Computed values

According to r2SCAN on r2SCAN+rVV10 geometries, a C atom (in C4H8O; bonded to H, O and C, and to O of the surface) of reacted butanal (inserted into a surface Si-O bond) on dehydrated a-SiO₂ surface carrying free OH groups (1.4 per nm²) alongside strained, exposed Si atoms (coverage 0.69 per nm²) (remark: one small patch, and a learned potential made the glass; the surface is metastable, as it has a lower form; other products may be lower) has a Bader charge of C (ground state) of 1.03 e, a Bader charge of C (with the core hole, counting its charge) of -0.02 e and an adsorbate's gain of Bader electrons with the core hole (which overstates the charge transfer) of 0.62.